1. TaSi2 in P6_222, Si-site Cr: r²SCAN (remark: not checked against measurements) solution energy (against bulk Cr and bulk Si) 1.56 eV
2. TiC in Fm-3m, Cd on C's site: optB86b-vdW on r2SCAN geometries (remark: not checked against measurements) solution energy (against bulk Cd and diamond) 5.51 eV